DFT results

MS0 predicts that ScSO (#8) (remark: doubtful: the cell and its end members may not have kept one structure) has a mixing enthalpy with respect to C2/m ScO2 and C2/m ScS2 of 104.3 meV/atom.